defect chalcopyrite CdAl2S4, Cl substituting for S / the study of a defect in HSE06 (on r2SCAN+rVV10's structures) / HSE06 depth of the Cl donor level below the CBM 0.68 eV / defect acceptor ionization energy E_A − E_V calculated with HSE06 3.34 eV / HSE06 trap depth of the deepest defect level, relative to the nearest band edge 0.68 eV